First-principles data

[r2SCAN] MgGa2GeN4 (space group I-42m, no. 121), point defect Al_i: change in total magnetization of the cell upon insertion of one Al atom = 1 μ_B
[r2SCAN] ilmenite-type LiNbO3 (space group R-3), interstitial Al: change in total magnetization of the cell upon insertion of one Al atom = 1 μ_B